When C adsorbed on free-standing single-layer InSe is calculated with r2SCAN+rVV10, the most stable charge with Fermi level in mid gap is 0.00 e.
When Cr on W's site beside O on Se's site in free-standing monolayer 2H-WSe2 is calculated with r2SCAN+rVV10, the most stable charge with Fermi level in mid gap is 0.00 e.
We ran dielectric-dependent range-separated hybrid r2SCAN on Pb_B in free-standing monolayer h-BN and found that its most stable charge with Fermi level in mid gap is -1 e, its highest stable charge is 1 e and its lowest stable charge is -1 e.
When Sb on Sn's site in free-standing monolayer SnSe (puckered) is calculated with HSE, the most stable charge with Fermi level in mid gap is 1 e, the highest stable charge is 1 e and the lowest stable charge is -1 e.
We ran rev-vdW-DF2 on Te-site Ge in free-standing 2H-MoTe2 single layer and found that its most stable charge with Fermi level in mid gap is 0.00 e.
We ran HSE on a vacancy of S beside a vacancy of S across the layer in free-standing monolayer 2H-MoS2 and found that its most stable charge with Fermi level in mid gap is 0.00 e, its highest stable charge is 0.00 e and its lowest stable charge is -1 e.
We ran dielectric-dependent range-separated hybrid r2SCAN on N on S's site in free-standing monolayer WS2 (2H) under 4% biaxial tension and found that its most stable charge with Fermi level in mid gap is 0.00 e, its highest stable charge is 1 e and its lowest stable charge is -1 e.
When a vacancy of O beside a vacancy of O in the same plane in free-standing monolayer SnO is calculated with r2SCAN+rVV10 (remark: a further charge may be stable), the most stable charge with Fermi level in mid gap is 0.00 e.
When Si on an outer site of N in free-standing monolayer WSi2N4 is calculated with HSE, the most stable charge with Fermi level in mid gap is -1 e, the highest stable charge is 0.00 e and the lowest stable charge is -1 e.
We ran r2SCAN+rVV10 on lithium adatom on free-standing single-layer 1T-SnS2 and found that its most stable charge with Fermi level in mid gap is 1 e.
We ran dielectric-dependent range-separated hybrid r2SCAN on a vacancy of W in free-standing monolayer WSSe (Janus 2H) and found that its most stable charge with Fermi level in mid gap is 0.00 e, its highest stable charge is 1 e and its lowest stable charge is -2 e.
We ran rev-vdW-DF2 on SH_Se defect in free-standing single-layer 2H-MoSe2 and found that its most stable charge with Fermi level in mid gap is 1 e.